DFT results

[GGA-PBE] ZrVN2 [Pmmm], +1.12% shear strain between [001] and [010]: density of states within about 0.4 eV of the Fermi level = 0.371 states/eV per atom, largest spin moment on one atom = 1.761 μB, energy relative to the unstrained cell = 0.544 meV/atom, shear stress = 1.423 GPa
[GGA-PBEsol] GeSb2SeTe3, sheet, -1.2% biaxial strain in its plane: hole mass (harmonic mean over directions) = 0.248 m_e, energy relative to the unstrained cell = 2.682 meV/atom, mean in-plane stress, positive in tension = -1.531 N/m
[GGA-PBE] ordered SrHf0.5Zr0.5O3 [Amm2]: volume = 14.4 Å³/atom
[PET-MAD-S 1.6 (machine-learned potential)] IrAsS [Pmn21] (remark: without LO-TO splitting): highest zone-center phonon = 362 cm-1
[GGA-PBEsol] Ti2MoAl [Fm-3m]: volume = 15.5 Å³/atom
[SevenNet-0 (machine-learned potential)] CaNi4PbSi2 [P-6m2]: lowest optical phonon at the zone centre (negative if imaginary) = 51.30 cm⁻¹
[GGA-PBEsol] A15 Mo3Ir, +2.4% biaxial strain in the (001) plane: density = 12.80 g/cm³, mean distance to the nearest neighbour = 2.552 Å, shortest distance from Mo to its first shell of neighbours = 2.433 Å, longest distance from Mo to its first shell of neighbours = 3.082 Å, strain normal to the (001) plane = -1.516 %
[PBE0] Ge3Si5 [Pmm2], +2% biaxial strain in the (001) plane (remark: doubtful: the step to a band edge, which was taken from another method's bands, may not hold here): calculated smallest direct gap = 1.479 eV
[GGA-PBE] cubic perovskite SrNbO3 [Pm-3m], +2.4% biaxial strain in the (001) plane, other dimensions held (remark: doubtful): energy relative to the unstrained cell = 17.80 meV/atom
[PET-OMat-S (machine-learned potential)] MnAu2 [I4/mmm]: formation energy = -0.14 eV/atom
[GGA-PBEsol] SnSi5 [Imm2], -2% biaxial strain in the (001) plane (remark: doubtful: the gap is so narrow that the bands may be crossed or inverted): calculated smallest direct gap = 0.454 eV
[r²SCAN] MoV3O8 [C2/m]: lattice constant a = 9.220 Å, lattice constant b = 5.766 Å, lattice constant c = 4.604 Å, density = 5.112 g/cm³, mean distance to the nearest neighbour = 1.933 Å, β of the conventional cell = 90.74 °
[GGA-PBEsol] BaPbSn2O6 [P4/mmm], at 5 GPa: change in volume = -2.933 %
[DFT-LDA] ordered PbGe0.5Sn0.5 [P3m1]: volume = 34.0 Å³/atom
[GGA-PBE] ordered NiSe0.25Te0.75 [P-6m2]: volume = 17.8 Å³/atom
[GGA-PBEsol] Ag6InAuS4 [R-3]: formation energy = 0.04 eV/atom